Computed values

compound  symmetry  system  functional  remark  result
Cd2Ga8Sb8TeS  Pm  -  HSE06  -  volume 29.1 Å³/atom
CaCuBi  -  (110)-oriented film, about 9 Å thick, with Mg for the outermost Ca  HSEsol  -  ionization potential 4.22 eV
tetragonal Hf2TiOs  #123  -  SevenNet-l3i5 (machine-learned potential)  -  volume 18.4 Å³/atom
hexagonal CaYPt4In2(11-20)  #187  4.5 Å film  PBEsol  -  surface energy 1.22 J/m2
monoclinic Cu2Ag3PdSn2  #6  -  HSE06  -  density of states within about 0.4 eV of the Fermi level 0.267 states/eV per atom
monoclinic MoTaNbAlC3  #6  -  LDA  -  density of states within about 0.4 eV of the Fermi level 0.371 states/eV per atom
monoclinic SrLaAgSe3(001)  #11  9.7 Å film  HISS+SOC  -  electron affinity 3.19 eV
orthorhombic Ce4Cu3PtIn2  #38  -  HSE12s  -  calculated band gap 0.00 eV
orthorhombic AgGaS2(010)  #33  7.9 Å film  LDA  -  electron affinity 4.45 eV
orthorhombic LaI3  #63  two-dimensional crystal, 1 layer  MACE-MPA-0+D3(BJ) (machine-learned potential)  -  cleavage energy 0.25 J/m2
Sc6BSe5  C2/m  P substituting for Se (site 3 of 3), 1 in 15  PBEsol  -  substitution energy 0.35 eV
Cs4HF2Br  Pmmm  -  r²SCAN  -  calculated band gap 3.69 eV
tetragonal NaTaN2  #122  -  PBEsol  -  elastic constant C44 44.65 GPa; Poisson's ratio (Hill average) 0.280; longitudinal speed of sound in a polycrystal 4.336 km/s; transverse speed of sound in a polycrystal 2.396 km/s; elastic Debye temperature 318.2 K
tetragonal NbPd(110)  #123  11.8 Å film  r²SCAN+rVV10  -  density of states within about 0.2 eV of the Fermi level 0.850 states/eV per atom
monoclinic Ga2Al2AsSb3  #8  neutral Sb vacancy defect (VSb) (site 5 of 6), 48-atom cell, from the pure elements  r²SCAN  doubtful  formation energy 3.29 eV
L10 MnAl  -  Ta-for-Mn substitution (TaMn), 1 in 16  HSE06  -  density of states within about 0.4 eV of the Fermi level 0.384 states/eV per atom; spin polarisation near the Fermi level -33.57 %; largest spin moment on one atom 4.135 μB
monoclinic Zr3W3C5  #8  -  optB88-vdW  -  density of states within about 0.4 eV of the Fermi level 0.378 states/eV per atom
hexagonal Mg7Ga4  #187  Si-for-Ga substitution (SiGa) (11-fold site), 1 in 12  r²SCAN  -  substitution energy 0.30 eV
Mo6PtAl  P-4m2  neutral O interstitial, 32-atom cell, from the pure elements  optB88-vdW  doubtful: it includes the strain energy of another functional's geometry  formation energy -0.05 eV
orthorhombic Cd3STe2  #44  Br-for-S substitution (BrS), 1 in 5  HSE06  -  substitution energy 1.01 eV
tetragonal SrScP  #129  -  HSE06  -  density of states within about 0.2 eV of the Fermi level 0.555 states/eV per atom
KCdFCl2  P21/m  neutral H interstitial, 30-atom cell  TASK  -  net spin moment of the cell 1 μB; largest spin moment on one atom 0.348 μB
monoclinic Bi5Sb3S12  #6  -  PBEsol+D3(BJ)  doubtful: it includes the strain energy of another functional's geometry  energy of mixing from Sb2S3 and Bi2S3 in the Pnma structure 3.814 meV/atom
trigonal TaWN(11-20)  #156  7.6 Å film  r²SCAN  -  density of states within about 0.2 eV of the Fermi level 0.592 states/eV per atom